First-principles data

At the r²SCAN-D4//ωB97X-D3(BJ) level, the gas-phase reaction SiCl(CH3)3 + C6H5OH → Si(CH3)3(OC6H5) + HCl (second reactant: a molecular model of a phenolic hydroxyl; surface modeled: an oxidised carbon mask, or a resist) (remark: not checked against measurements) shows a heat of reaction ΔH at 298 K of 9.0 kJ mol⁻¹.
According to CCSD(T)//ωB97X-D3(BJ), the gas-phase silylation TiCpCl3 + SiH4 → Ti(SiH3)Cl3 + CpH (remark: not checked against measurements) has a heat of reaction ΔH at 298 K of 194.6 kJ mol⁻¹.
At the ωB97M(2)//PBE0-D3(BJ) level, the gas-phase reaction GaMe2(NEt2) → GaMe2(NHEt) + C2H4 (remark: not checked against measurements) shows a heat of reaction at 298 K (ΔH, negative if exothermic) of 76.2 kJ mol⁻¹.
At the PBE0-D3(BJ) level, the gas-phase reaction CHCCHCHCCH → CHCCHCHCC + H (remark: not checked against measurements) shows a ΔH_rxn at 298 K of 519.2 kJ mol⁻¹ and a Δ_rS(298 K, 1 bar) of 129 J/(mol K).
At the PBE0-D3(BJ) level, the gas-phase reaction Al(iPr-amd)Cl2 → Al(CH3)Cl2 + CH3CH(CH3)NCNCH(CH3)CH3 (iPr-amd: N,N'-diisopropylacetamidinate) (remark: not checked against measurements) shows a ΔH_rxn at 298 K of 289.5 kJ mol⁻¹ and a Δ_rS(298 K, 1 bar) of 204 J/(mol K).
At the rev-vdW-DF2//PBE0-D3(BJ) level, the gas-phase reaction Al(N(CH3)2)2(iPr-amd) → Al(CH3CH(CH2)NC(CH3)NCH(CH3)CH3)(N(CH3)2) + HN(CH3)2 (iPr-amd: N,N'-diisopropylacetamidinate) (remark: not checked against measurements) shows a ΔH_rxn at 298 K of 201.3 kJ mol⁻¹.
At the PBE0-D3(BJ)//ωB97X-D3(BJ) level, the gas-phase abstraction Ru(PhEt)(chd) + H → Ru(cyclo[C(CHCH3)CHCHCHCHCH])(chd) + H2 (PhEt: ethylbenzene, chd: 1,3-cyclohexadiene) (remark: the same calculation in ωB97M-V missed its lab check on transition metals' reaction enthalpies) shows a heat of reaction ΔH at 298 K of -56.4 kJ mol⁻¹.
At the r²SCAN-D4//PBE0-D3(BJ) level, the gas-phase reaction SiMe2Cl2 + NH3 → SiMe2Cl(NH2) + HCl shows a heat of reaction at 298 K (ΔH, negative if exothermic) of 38.6 kJ mol⁻¹.
At the optB88-vdW//PBE0-D3(BJ) level, the gas-phase reaction Si(CH3)3(N(CH3)2) → SiH(CH3)3 + CH3NCH2 (remark: not checked against measurements) shows a ΔH_rxn at 298 K of 136.1 kJ mol⁻¹.
According to CCSD(T)//PBE0-D3(BJ), the gas-phase reaction GeH3(NEtMe) → GeH4 + MeN=CHMe (remark: not checked against measurements) has a heat of reaction at 298 K (ΔH, negative if exothermic) of 67.1 kJ mol⁻¹.
According to rev-vdW-DF2//PBE0-D3(BJ), the gas-phase reaction AlH2I → AlH2 + I (remark: not checked against measurements) has a ΔH_rxn at 298 K of 335.5 kJ mol⁻¹.
At the ωB97M(2)//PBE0-D3(BJ) level, the gas-phase reaction SiH3I → SiH3 + I (remark: not checked against measurements) shows a ΔH_rxn at 298 K of 308.7 kJ mol⁻¹.
At the PW6B95-D3(BJ)//ωB97X-D3(BJ) level, the gas-phase oxidative addition RhCp(CO) + SiH2Cl2 → RhH(SiHCl2)Cp(CO) (remark: the same calculation in ωB97M-V missed its lab check on transition metals' reaction enthalpies) shows a heat of reaction ΔH at 298 K of -219.5 kJ mol⁻¹.
According to PBE0-D3(BJ), the gas-phase reaction Sb(NMe2)3 + H2O → Sb(NMe2)2(OH) + HNMe2 (remark: not checked against measurements) has a heat of reaction at 298 K (ΔH, negative if exothermic) of -24.2 kJ mol⁻¹ and an entropy change of the reaction at 298 K and 1 bar of 31 J/(mol K).
At the ωB97M-V//ωB97X-D3(BJ) level, the gas-phase reaction RuO4 + SiH3OH → RuO3(OSiH3)(OH) (second reactant: a molecular model of a lone silanol, in its smallest model; surface modeled: silica) (remark: not checked against measurements; a species has a lower, rearranged form) shows a heat of reaction ΔH at 298 K of 95.6 kJ mol⁻¹, a Δ_rG(100 °C, 1 bar) of 155.5 kJ mol⁻¹, a Δ_rG(200 °C, 1 bar) of 171.9 kJ mol⁻¹, a Δ_rG(300 °C, 1 bar) of 188.2 kJ mol⁻¹ and a Δ_rG(400 °C, 1 bar) of 204.4 kJ mol⁻¹.
According to ωB97M-V//ωB97X-D3(BJ), the homogeneous gas reaction MoO2I2 + H → MoO2I + HI (abstraction by H) (remark: this method missed its lab check on transition metals' reaction enthalpies) has a heat of reaction ΔH at 298 K of -32.9 kJ mol⁻¹, a Δ_rG(100 °C, 1 bar) of -54.9 kJ mol⁻¹, a Δ_rG(200 °C, 1 bar) of -60.7 kJ mol⁻¹, a Δ_rG(300 °C, 1 bar) of -66.1 kJ mol⁻¹ and a Δ_rG(400 °C, 1 bar) of -71.3 kJ mol⁻¹.